DFT results

CuAsSe4 (C2/m), +3.6% shear strain between [100] and [010] / BEEF-vdW / calculated bandgap energy: 0.00 eV
Sc₄RhPt₂Pd (R3̄m, #166) / r²SCAN / ΔHf: -1.17 eV per atom
Nb₂Pt₃ (I4/mmm, #139) / BEEF-vdW / ΔHf: -0.59 eV per atom
Ti₂AlC MAX phase (P6₃/mmc, #194), uniaxial strain ∥ [0001]: +2%, transverse dimensions constant / MS-PBEl / density of states N(E) averaged over approximately EF ± 0.2 eV: 0.343 states/eV per atom
TiCo7 (P-6m2) / r²SCAN (remark: doubtful) / elastic modulus C13: 129.5 GPa / elastic modulus C33: 324.5 GPa / elastic modulus C44: 63.61 GPa / largest local spin magnetic moment μ_spin: 1.883 μ_B / Hill-averaged Poisson ratio: 0.428 / aggregate compressional wave velocity VP: 5.364 km s⁻¹
monoclinic CaSi₂O₅ / HSE / average distance from the Si site to the atoms in its nearest-neighbour shell: 1.731 Å
ordered Ba₀.₂₅Sr₀.₇₅S (P4/mmm, #123) / HSE / calculated smallest direct gap: 3.234 eV
CsBe₄As₃ (P4/mmm, #123) / M06-SX / calculated bandgap energy: 1.16 eV
PbGe2SeTe2 (I4/mmm) / HISS / calculated smallest direct gap: 0.961 eV
V₃HfCN₃ (P4/mmm, #123) / rVV10 (remark: doubtful) / ΔHf: -0.94 eV per atom
antiperovskite Li₃SeH, (111)-plane biaxial strain: +1% / DFT-LDA / V/N: 11.5 Å³/atom
V4InAlC2 (P-6m2), at 6 GPa / SCAN / calculated bandgap energy: 0.00 eV